clean (010) surface of β-Ga₂O₃, surface Ga atom (bonded to 3 O, and to N of the adsorbate; level with the adsorbate-free surface's top heavy atom; one of 2 alike) beside the adsorbed product of the step Hf(NMe2)4 → Hf(NMe2)3* + NMe2*, coverage 0.73 per nm² by PBEsol ΔSCF on r²SCAN+rVV10 geometries (remark: its lab check passed, but had no case like this; the surface is metastable, as it has a lower form; the product may have lower forms) => Ga 2p3/2 BE shift from the substrate signal -0.28 eV